low-density amorphous InGaZnO4 (4.75 g/cm³), In atom (neighbours O at 2.01, 2.05, 2.09 and 2.10 Å; nearest metal In at 3.22 Å; 2.15 Å from the defect) at an O vacancy (charge +2; the missing O was bonded to 2 In and 1 Ga; nearest metals In at 2.1 Å, In at 2.3 Å, Ga at 2.7 Å, Ga at 3.3 Å and Ga at 3.9 Å)
functional: r2SCAN ΔSCF
remark: not checked against measurements; a learned potential made the glass; without the cell's charged background, about 0.2 eV higher per unit of positive charge
In 3d BE shift vs. mean In BE of the defect-free film: 0.29 eV